Zr5Al4 in P6_3/mcm
functional: PBEsol
density of states within about 0.4 eV of the Fermi level: 0.849 states/eV per atom

TaCoSe5 in Cmcm, +2.25% uniaxial strain along [100]
functional: rVV10
density of states within about 0.4 eV of the Fermi level: 0.767 states/eV per atom
energy relative to the unstrained cell: 3.603 meV/atom
uniaxial stress, positive in tension: 2.271 GPa

Mo2ZnO4 in Fd-3m, ε_[110] = +1.5%, uniaxial
functional: r²SCAN
density of states within about 0.4 eV of the Fermi level: 0.497 states/eV per atom
energy relative to the unstrained cell: 0.676 meV/atom
uniaxial stress, positive in tension: 1.338 GPa

Co12Ag3Pd in P-6m2, keeping the Co12Cu3Pd lattice
functional: PBEsol
density of states within about 0.4 eV of the Fermi level: 0.953 states/eV per atom
spin polarisation near the Fermi level: -41.83 %
largest spin moment on one atom: 1.523 μB

In7Pb5 in Pmm2
functional: r²SCAN+SOC
density of states within about 0.4 eV of the Fermi level: 0.444 states/eV per atom

Cr2Pd3Pt3 in Fmmm, without spin polarization
functional: r²SCAN
density of states within about 0.4 eV of the Fermi level: 1.726 states/eV per atom

MoCu3RuNi3 in Aem2
functional: r²SCAN
density of states within about 0.4 eV of the Fermi level: 0.972 states/eV per atom
energy relative to the Pmm2 order: -48.75 meV/atom

TiFe2In in P4/mmm, spins up-up-down-down
functional: AM05
density of states within about 0.4 eV of the Fermi level: 1.112 states/eV per atom
largest spin moment on one atom: 0.540 μB

Hg5SnSe4Te2 in Pmm2
functional: PBEsol
density of states within about 0.4 eV of the Fermi level: 0.489 states/eV per atom

TiVRh in P2/c, (001) in-plane biaxial strain of +3%, no out-of-plane cell relaxation
functional: r²SCAN
density of states within about 0.4 eV of the Fermi level: 1.028 states/eV per atom
energy relative to the unstrained cell: 30.91 meV/atom
mean in-plane stress, positive in tension: 10.71 GPa

Hf3TaSiGe in Aem2
functional: HSE03+SOC
density of states within about 0.4 eV of the Fermi level: 0.357 states/eV per atom

LaCoGe in P4/nmm, no spin
functional: PBEsol
density of states within about 0.4 eV of the Fermi level: 0.899 states/eV per atom
energy relative to the ferromagnetic start: 21.90 meV per Co atom

Cu10AlIn in P-62m, biaxially strained by -2% in the (0001) plane
functional: r²SCAN
density of states within about 0.4 eV of the Fermi level: 0.267 states/eV per atom
energy relative to the unstrained cell: 10.15 meV/atom
mean in-plane stress, positive in tension: -6.809 GPa

NbTeSe in P-3m1
functional: vdW-DF-cx
density of states within about 0.4 eV of the Fermi level: 0.611 states/eV per atom

W2Mo2NbCrC6 in Cm, biaxially strained by -3.6% in the (001) plane
functional: optB88-vdW
density of states within about 0.4 eV of the Fermi level: 0.340 states/eV per atom

CoCu15 in P-6m2
functional: LDA
density of states within about 0.4 eV of the Fermi level: 0.573 states/eV per atom
largest spin moment on one atom: 0.001 μB
spin polarisation near the Fermi level: -24.47 %

VWMoMn in P-43m
functional: r²SCAN
density of states within about 0.4 eV of the Fermi level: 0.495 states/eV per atom
energy relative to the F-43m order: 3.249 meV/atom

Co2MnGa in P4/mmm, P4/mmm-ordered, unlike-pair fraction 33%
functional: r²SCAN
density of states within about 0.4 eV of the Fermi level: 0.862 states/eV per atom
spin polarisation near the Fermi level: -2.27 %
largest spin moment on one atom: 3.297 μB
energy relative to the Fm-3m order: 53.74 meV/atom
measured: Co2MnGa (L21, Fm-3m): ordered moment = 3 μB (for Mn)

Nb7Pt in R-3m
functional: WC
density of states within about 0.4 eV of the Fermi level: 0.845 states/eV per atom

MgYPd4SnPb in C2/m
functional: mBEEF
density of states within about 0.4 eV of the Fermi level: 0.401 states/eV per atom

SnIn4Te7 in P-3m1
functional: revTPSS
density of states within about 0.4 eV of the Fermi level: 0.345 states/eV per atom

Ni2Pt2Al5Si3 in Fmm2
functional: PBEsol
density of states within about 0.4 eV of the Fermi level: 0.325 states/eV per atom

HfPt6Ag in Amm2
functional: r²SCAN
density of states within about 0.4 eV of the Fermi level: 0.753 states/eV per atom
energy relative to the P4/mmm order: 10.22 meV/atom

Ti2Ta2Se7Te in Pm, biaxially strained by -1% in the (001) plane
functional: LDA
density of states within about 0.4 eV of the Fermi level: 0.464 states/eV per atom